crystal & functional & remark & reaction energy with each species adsorbed separately [eV] \\
\hline
the reaction Al(C2H5)Cl2* → Al(C2H5)Cl* + Cl* on Al-terminated γ-TiAl(110) & optB88-vdW//rev-vdW-DF2 & this method puts whole depositions too far uphill & 0.20 \\
formation of Ta(HBr)NBr2* from Ta(NH)Br3* on the N-terminated (10-11) facet of ε-phase TaN & optB88-vdW//rev-vdW-DF2 & this method puts whole depositions too far uphill & 1.60 \\